Calculated properties

1. PbO2 (space group P2/m): a learned potential, Reuss's bound at 300 K, on a structure that the potential relaxed and DFT didn't K_R (300 K, MLIP) 37.5 GPa [observed: PbO2 (III): bulk modulus 223 GPa]
2. Sr3Mg8Rh4 (space group Fm-3m): r2SCAN meta-GGA ΔH_f -0.3 eV per atom
3. La2Y2O5Se (space group P-3m1): r2SCAN meta-GGA magnetization M 0.0 μ_B/atom
4. Zn15Co16TiS32 (space group P-4): r2SCAN meta-GGA maximum atomic magnetic moment μ_max 2.27 μ_B, magnetization 0.02 T, ferromagnetic stabilization energy relative to the lowest competing magnetic order -80 meV per magnetic atom
5. HfTa2WPbB4 (space group Immm): r2SCAN meta-GGA theoretical density 13.41 g/cm³, decomposition energy (negative if stable) 136 meV atom⁻¹, atomisation energy per atom 7.05 eV per atom, density of states at the Fermi level 0.25 per eV per atom
6. CsKPtTe3 (space group P-1): HSE06 hybrid DFT theoretical band-gap energy 1.4 eV
7. Zr13N15 (space group P-1): r2SCAN meta-GGA theoretical density 6.52 g/cm³, decomposition energy (negative if stable) 2 meV atom⁻¹, atomisation energy per atom 7.09 eV per atom, density of states at the Fermi level 0.23 per eV per atom
8. Ga4Ti7O16 (space group R-3m), (0001)-oriented surface: r2SCAN meta-GGA E_ad (intact H2O, r2SCAN) -0.24 eV
9. Ba2Ag2O5 (space group Pbam), (130)-oriented surface: r2SCAN meta-GGA E_surf 0.8 J m-2
10. KHf2N3 (space group I4/mmm): r2SCANh magnetization M 0.0 μ_B/atom
11. SrAgAuSnS4 (space group I-4): r2SCAN+rVV10 theoretical density 5.71 g/cm³, decomposition energy (negative if stable) 101 meV atom⁻¹, atomisation energy per atom 3.87 eV per atom, density of states at the Fermi level 0.04 per eV per atom
12. LaFe9Si4 (space group I4/mcm), (101)-oriented surface: r2SCAN meta-GGA E_surf 2.0 J m-2
13. ScNb3C3 (space group I4132): r2SCAN meta-GGA shear modulus of elasticity 136 GPa, E-modulus 335 GPa
14. Co3NiSi4 (space group R3): r2SCAN meta-GGA ΔH_f -0.5 eV per atom
15. Ca3MgCdO5 (space group Cm): HSE06 hybrid DFT N_v*K* (electrons, HSE06) 1, effective mass m* of electrons along the axis of smallest mass from the HSE06 hybrid functional 0.38 m_0, largest principal electron effective mass (HSE06) 0.44 m_0, HSE06 minimum direct CB1–CB2 splitting near the CBM 2.67 eV, assured HSE06 conduction-band complexity factor 1, assured electron density-of-states effective mass (HSE06) 0.40 m_0
16. RbCuThSeS2 (space group Cmcm): HSE06 hybrid DFT theoretical min. direct gap 2.81 eV
17. Mo3Au2N2 (space group P63/mmc): r2SCAN meta-GGA ΔH_f -0.2 eV per atom
18. Zn3In6P8 (space group I-4m2): r2SCAN+rVV10 atomic volume 23 A^3/atom
19. La2OsC (space group P4/mbm): r2SCAN meta-GGA atomic volume 27 A^3/atom
20. PtRhO4 (space group P2/m), (20-1)-oriented surface: r2SCAN meta-GGA work function 6.3 eV
21. Fe2Co13 (space group P-1): r2SCAN meta-GGA theoretical density 8.87 g/cm³, decomposition energy (negative if stable) 54 meV atom⁻¹, atomisation energy per atom 4.72 eV per atom, density of states at the Fermi level 0.66 per eV per atom
22. MgHgTe2 (space group I-42d), neutral Hg vacancy, under mercury-rich conditions: r2SCAN+rVV10 formation enthalpy 2.2 eV
23. Tl3ScIn2Se6 (space group P-3m1): r2SCAN+rVV10 magnetization M 0.0 μ_B/atom
24. Ba3AlO (space group Imma): SCAN (remark: the magnetic order is undecided) magnetization M 0.0 μ_B/atom